CCSD(T)//ωB97X-D3(BJ) run on gas-phase dissociative electron attachment e⁻ + Ta(NEt)Br3 → Ta(NEt)Br2 + Br⁻ (remark: not checked against measurements) finished: thermochemical onset at 0 K = 0.95 eV
r2SCAN meta-GGA run on Ge-I, Li-B pair (Li(i)–B(Ge)), minimum-energy configuration at every charge state finished: lowest principal value of the force dipole tensor at defect charge q = 0 (positive when it dilates the crystal) = -7.4 eV, second-largest principal component of the elastic dipole tensor for charge state 0 (positive if the defect expands the lattice) = -5.9 eV, largest eigenvalue of the defect force-dipole tensor at charge 0 (positive when the defect expands the lattice) = -5.9 eV
ωB97M-V/C-PCM//B3LYP-D4 run on the aqueous cleavage of the Si-C bond of SiF3-CH2F (a cluster model of a low-k film, as made or after a plasma) by HF, 3 further explicit waters, etchant at 1 mol/L, associative path (remark: this method missed its lab check) finished: largest free energy barrier at 25 °C measured from the reactants or any preceding on- or off-pathway minimum = 133.5 kJ mol⁻¹, log10(k_Eyring/s⁻¹) per bond at 25 °C with 1 mol/L etchant = -10.6
r2SCAN+rVV10 run on perovskite CaTiO3 with 2 Na for Ca and 1 O vacancy in 8 formula units, lowest arrangement found, stress-free, space group P1, pseudocubic axes a ≤ b ≤ c (remark: not checked against measurements; the perovskite cell's tilts and polarity may come from its cation order; includes local shifts around the defects) finished: site-averaged Ti polar displacement δ_a = 0.036 Å, average b-axis polar displacement of titanium atoms = 0.081 Å, average Ti polar off-centering along c = 0.015 Å
r2SCAN ΔSCF run on rhombohedral perovskite LaAlO3, oxygen–aluminum divacancy (V(O)–V(Al)), charge -3, atom: Al with 5 O at 1.91 to 1.92 Å, 1.9 Å from the defect (remark: such values missed their lab check, which had only other elements) finished: Al 2p core-level shift relative to the perfect crystal = -1.11 eV, initial-state component of the aluminum 2p XPS chemical shift, referenced to the defect-free host = -0.44 eV, screening contribution to the Al 2p binding-energy shift with respect to the pristine crystal = -0.67 eV
r2SCAN ΔSCF on r2SCAN+rVV10 geometries run on Ir(111), with a quarter layer of O in fcc hollows (2×2), C atom (bonded to 2 H, N and C; C-N 1.47 Å, C-C 1.52 Å) of intact adsorbed SiH3(NEt2), coverage 0.98 per nm² (remark: its lab check passed, but had no case like this; at best metastable, as a reacted form is lower) finished: C 1s core-level binding energy relative to E_F (calibrated against one experimental peak) = 285.64 eV
r2SCAN meta-GGA run on vacancy-compensated Mg-doped Pca2₁ Hf0.5Zr0.5O2, Mg on 6.25% of cation sites and vacancies on 3.12% of O sites, biaxially strained (-2%) (001) film, single Hf15Zr15Mg2O62 SQS, coherent polarization reversal, O-crossing path through Pbcm (cation planes traversed) (remark: not checked against measurements) finished: polarisation switching barrier = 149.3 meV per formula unit, reaction energy of polarization switching, E_final − E_initial, without dopant rearrangement = 18.2 meV per formula unit, spontaneous polarisation along c, taken as half the switched charge = 70.0 μC cm⁻²
HSE06 ΔSCF on r2SCAN+rVV10 geometries run on α-cristobalite SiO2(101) with 4.9 Q³ silanols/nm², C atom (in C3H9O4Si; bonded to 2 H, O and C) of the adsorbed product of the step O-SiHMe(OEt)* + O3 → O-SiMe(OEt)(OOOH)* (earlier: SiHMe(OEt)2 binds at O-H and loses OEt as EtOH), adsorbate coverage of 0.61 per nm² (remark: its lab check passed, but had no case like this; the product may have lower forms) finished: BE(C 1s) relative to E_vac of the surface prior to adsorption (single-line experimental calibration) = 292.48 eV
r2SCAN+rVV10 run on NaCl-type AlN with 16.7% Ga and 16.7% Lu substitution on the cation sublattice, σ = 0, single SQS configuration, Al32Ga8Lu8N48 finished: effective coordination number of Al = 5.7, average first-shell bond length of Al = 2.058 Å, effective coordination number of Lu = 5.9, average first-shell bond length of Lu = 2.229 Å, effective coordination number of Ga = 5.6, average first-shell bond length of Ga = 2.098 Å
RPBE//r2SCAN+rVV10 run on bare hexagonal La2O3(0001), etch step COF2(g) → COF (on 1 La and 1 O) + F (on 3 La), with the surface's La-O formed (COF2 breaking its C-F bond), cell area 1.20 nm² (remark: not checked against measurements; the path starts from an adduct; the saddle covers only a later part of the step) finished: activation energy from the adsorbed state = -0.01 eV, TS energy relative to isolated reactants = -0.90 eV
collision-limit rate theory on ωB97M-V//ωB97X-D3(BJ) run on exchange reaction TaHF4(g) + AlH3(g) → TaH2F3(g) + AlH2F(g) (remark: not checked against measurements; no saddle was found, and the real rate may be far lower; the pair may be trapped as a complex) finished: log10 of an upper limit on the rate constant (cm³ molecule⁻¹ s⁻¹) at 100 °C in the high-pressure limit = -9.4, log10 of an upper limit on the rate constant (cm³ molecule⁻¹ s⁻¹) at 200 °C in the high-pressure limit = -9.4, log10 of an upper limit on the rate constant (cm³ molecule⁻¹ s⁻¹) at 300 °C in the high-pressure limit = -9.3, log10 of an upper limit on the rate constant (cm³ molecule⁻¹ s⁻¹) at 400 °C in the high-pressure limit = -9.3
HSE06 ΔSCF on r2SCAN+rVV10 geometries run on clean (110)-oriented InP surface, surface In atom (bonded to 3 P, and to 2 F of the adsorbate; 2.4 Å below the adsorbate-free surface's top heavy atom) beside reacted ClF3 (split into Cl (on In and P), 2 × F (on In) and F (on P)), adsorbate coverage of 0.68 per nm² (remark: its lab check passed, but had no case like this; its calibration, in a metal, may not carry over; other products may be lower) finished: BE(In 3d5/2) relative to E_vac of the surface prior to adsorption (single-line experimental calibration) = 449.39 eV
harmonic transition-state theory on RPBE//rev-vdW-DF2 run on transfer of the cyclic CCHCHCHCH ligand from adsorbed Co(cyclo[CCHCHCHCH])(CO)2 to the Co(0001) surface, giving Co(CO)2* and cyclo[CCHCHCHCH]* (remark: a ligand is bound by another atom than usual; an adsorbate's ring lies on the surface, and has nearly left its metal) finished: log10(k_f/s⁻¹) at 200 °C = 3.0, log10(k_f/s⁻¹) at 300 °C = 4.7, log10(k_f/s⁻¹) at 400 °C = 5.9
GGA-PBEsol run on (Sr, Mo):ZrO2, antipolar orthorhombic Pbca, Sr/(all cations) = 6.25%, Mo/(all cations) = 6.25%, σ = 0, single SQS configuration, Zr28Sr2Mo2O64 (remark: not checked against measurements) finished: energy relative to the polar orthorhombic Pca2_1 phase = -6.9 meV per formula unit
DD-PBE0 on HSE06 geometries run on diamond cubic Si (Fd-3m), complex formed by interstitial vanadium and a substitutional Au atom, charge -1, spin 3/2, about C3v symmetry, nucleus: Si with 4 Si at 2.32 to 2.43 Å and 1 V at 2.49 Å, 2.49 Å from the atom with the most spin, mean of 3 alike (remark: sensitive to the k-mesh; the isotropic part lacks core polarization) finished: isotropic hyperfine constant a(²⁹Si) = 13.7 MHz, A_dip(²⁹Si) (A∥ = A_iso + 2A_dip) = 0.80 MHz
rev-vdW-DF2 run on atomic N adsorbed on Al/Ni-terminated NiAl(110) precovered with 7.5 Al(CH3) per nm², supercell area of 0.94 nm² (remark: this method missed its lab check on clean surfaces) finished: formation energy (reference species: NH3(g), H2(g)) = 1.18 eV, E_ads − E_ads(clean surface), positive if weaker = 0.75 eV
ωB97X-D3(BJ) run on gaseous MoO2Cl2(thf), name: dichlorodioxo(tetrahydrofuran)molybdenum finished: shortest Mo–O bond length (central atom to ligand) = 1.659 Å, longest centre–ligand distance r_max(Mo–O) = 2.381 Å, Mo(center)–Cl(ligand) distance = 2.284 Å, θ(Cl–Mo–Cl) = 125 deg, smallest angle subtended at molybdenum by its chlorine and oxygen neighbours = 78 deg, max. bond angle Cl-Mo-O = 114 deg
r2SCAN+rVV10 run on hexafluoroacetylacetone (enol) adsorbed on hydroxylated monoclinic HfO2(-111), with 2.3 terminal OH, 2.3 bridging OH and 2.3 H2O per nm², coverage 0.76 per nm², intact (remark: at best metastable, as a reacted form is lower in r2SCAN+rVV10; a bond of the surface opens) finished: net atoms-in-molecules (Bader) charge on the adsorbate = -0.25 e, shift in the local vacuum level above the surface upon adsorption = 0.52 eV
r2SCAN on HSE06 geometries run on HfSiO4 (I41/amd), Fe on Hf's site, charge -1, spin 5/2, about D2d symmetry, nucleus: Hf with 8 O at 2.06 to 2.28 Å, 3.56 Å from the atom with the most spin, mean of 4 alike (remark: hardly checked against measurements for such a metal; the isotropic part lacks core polarization) finished: A_iso(¹⁷⁷Hf) = -0.93 MHz, axial part (A∥ − A_iso)/2 of the ¹⁷⁷Hf hyperfine tensor = 0.09 MHz
HSE06+D3(BJ)//r2SCAN+rVV10 run on cluster of 2 Ti atoms on pristine, unpassivated wurtzite ZnO(10-10), most stable structure found, including reactions with the surface (remark: the same calculation in r2SCAN+rVV10 missed its lab check; may include a change of the surface itself; an atom lies within the surface; it reacts with the surface, and a lower structure may well be missing; the program warned about an electronic state) finished: per-atom dissociation energy of the supported cluster into isolated adatoms = 0.32 eV
r2SCAN + T-matrix and Boltzmann transport run on zinc-blende ZnSe, substitutional As impurity at the Zn site (As(Zn)), q = +1, defect density 1×10²⁰ cm⁻³, RTA at 300 K, without phonon-carrier scattering (remark: this method missed its lab check on dopants that give free carriers; the defect's scattering is probably a little low) finished: ν at 50% cumulative κ_L = 1.6 THz, phonon mean free path ℓ at which the normalised accumulated κ is 50% = 65 nm
r2SCAN meta-GGA run on amorphous phase of In-Ga-Zn-O with 1:1:2 cation stoichiometry, O atom (bonded to 2 In and 2 Zn; 3.13 Å from the defect) at an O vacancy (charge 0; the missing O was bonded to 1 Ga and 3 Zn; nearest metals Ga at 1.4 Å, Zn at 1.7 Å, Zn at 1.7 Å, Zn at 2.3 Å and Zn at 3.3 Å) (remark: not checked against measurements; a learned potential made the glass; with the core hole its sign may differ) finished: initial-state O 1s core-level shift (CLS) from the mean O binding energy in the defect-free film = 0.03 eV, initial-state ΔBE(O 1s) vs. the same atom without the defect = -0.05 eV
GGA-PBEsol run on Fe (Im-3m), cleavage through a sheet of interstitial H in the (110) plane, 4.55 H per nm² or 1 per 4 primitive cells of the plane, neutral cell, cut between atomic planes 1.97 Å apart finished: max. atomic magnetic moment (rigid opening displacement δ = 0.25 Å) = 2.37 Bohr magnetons, max. atomic magnetic moment (rigid opening displacement δ = 0.45 Å) = 2.43 Bohr magnetons, max. atomic magnetic moment (rigid opening displacement δ = 0.53 Å) = 2.45 Bohr magnetons, max. atomic magnetic moment (rigid opening displacement δ = 0.65 Å) = 2.47 Bohr magnetons, max. atomic magnetic moment (rigid opening displacement δ = 0.9 Å) = 2.51 Bohr magnetons, max. atomic magnetic moment (rigid opening displacement δ = 1.4 Å) = 2.54 Bohr magnetons
BEEF-vdW on rev-vdW-DF2 geometries run on clean rhodium (111) surface, ordered monolayer of the amine C18H39N (R-NH2 → RNH2*, R = octadecyl) (remark: not checked against measurements; a small difference, which magnifies errors) finished: grafting energy per additional molecule between grafting densities of 4.02 and 4.60 nm⁻² (negative = favourable) = -1.7 eV, grafting energy per additional molecule between grafting densities of 4.60 and 5.36 nm⁻² (negative = favourable) = -2.5 eV
rev-vdW-DF2//r2SCAN+rVV10 run on SrTiO3(001) (tetragonal, TiO2-terminated), bare before adsorption of 7.4 HF per nm², removal of one surface atom as SrF2(g), 1.21 nm² supercell (remark: not checked against measurements; a rebuilt layer, which a real surface needn't reach; an upper bound) finished: E_removal (easiest site found, any ligands from the surface) = 4.88 eV
r2SCAN meta-GGA run on GeTe (R3m), polar rhombohedral, shear system (01-1-1)[10-11], other five stress components relaxed finished: τ_true at shear strain γ = 1.4% = 0.33 GPa, τ_true at shear strain γ = 2.4% = 0.60 GPa, τ_true at shear strain γ = 3% = 0.72 GPa, τ_true at shear strain γ = 3.5% = 0.86 GPa, τ_true at shear strain γ = 3.9% = 0.95 GPa
B3LYP-D4/C-PCM run on second transition state in the aqueous oxidation of the Zn-Se bond of Zn(OH)(H2O)2-SeH (a cluster model of ZnSe) by Br2, 3 further explicit waters, etchant at 1 mol/L, multistep oxidation; at this point: Zn-Se breaks and Br-Br breaks finished: r(Zn–Se_leaving) = 3.082 Å, imag. freq. (abs. value) = 43 cm^-1
HSE06 (partly with r2SCAN force constants) + T-matrix and Boltzmann transport run on 3C-SiC (F-43m), interstitial Pt (Pt(i)), defects of charge +2, ignoring scattering from mobile carriers (remark: the same calculation in r2SCAN missed its lab check on dopants that give free carriers; the defect's scattering is probably a little low; may not be converged in the phonon mesh; rough, as it's largely extrapolated to long waves; from a small supercell, whose images affect the defect strongly) finished: phononic thermal conductivity at 300 K with 1 × 10²¹ defects per cubic centimetre = 33.2 W/m·K
HSE06 hybrid DFT run on N vacancy plus H close to the interface between Si3N4 and a polar face of GaN, amorphous Si3N4 on GaN(0001) (Ga face), interface no. 1, 1.2 Å from the interface into the Si3N4 (remark: one site in one model; the passivant doesn't stay bonded at the defect; not checked against measurements) finished: binding energy of H relative to an interstitial H 1.8 Å into the amorphous Si3N4, E_F at the valence-band maximum of GaN (positive = bound) = -2.98 eV, E_bind(H) referenced to H interstitial 1.8 Å deep in a-Si3N4, E_F = (E_V + E_C)/2 of GaN, positive for binding = -1.27 eV
r2SCAN meta-GGA run on monoclinic ZrO2, Ga-Ga pair (Ga(Zr)–Ga(Zr)), charge 0, atom: O with 1 O at 1.50 Å, 1 Ga at 1.91 Å and 1 Zr at 2.78 Å, 1.9 Å from the defect finished: ground-state Bader charge of O = -0.69 e, O Bader charge variation ΔQ with respect to the perfect lattice = 0.61 e
optB86b-vdW on r2SCAN geometries run on Ti2AlN (P6_3/mmc), substitutional In impurity at the Al site (In(Al)) (remark: not checked against measurements) finished: solution energy of In relative to bulk In and bulk Al = 0.46 eV
r2SCAN+rVV10 run on polar Pca2₁ ZrO2 with cation-site Sc and anion-site Cl fractions of 3.12% and 1.56% respectively, stress-free boundary conditions, one quasirandom Zr31ScO63Cl simulation cell, whole-cell polarization switching that swaps polar and spacer layers finished: average anion displacement during polarization switching, measured against the cations = 0.554 Å, path-averaged Z* per anion = -1.94 e